DFT results

YCu3Al2 (Cmmm) by HISS -> mean density of states in a window of roughly ±0.4 eV centred on E_F 0.308 states/eV per atom
PtCoO2 delafossite, aluminum atom occupying a platinum lattice site, 1 in every 7 substituted by r2SCAN+SOC (remark: doubtful) -> mean density of states in a window of roughly ±0.4 eV centred on E_F 0.216 states/eV per atom